Computed values

Crystal; Space group; Theory; Result
FeTe₅; C2/m; PBEsol+SOC; "density of states N(E) averaged over approximately EF ± 0.4 eV 0.769 states/eV per atom; largest single-site spin moment (m_max) 2.199 Bohr magnetons; magnitude of the largest atomic orbital magnetic moment 0.140 Bohr magnetons"
In₂SeS; Pmn2₁; SCAN+rVV10; calculated bandgap energy 1.25 eV